| crystal | space group | method | remark | lowest plasmon energy for the electric field along the most conductive direction or averaged over directions [eV] |
|---|---|---|---|---|
| YMg3Pd4GeSb3 | P-43m | r2SCAN+rVV10, for the best-conducting or the mean polarisation | above a zero of ε1 at 1.98 eV that is too damped to count | 14.07 |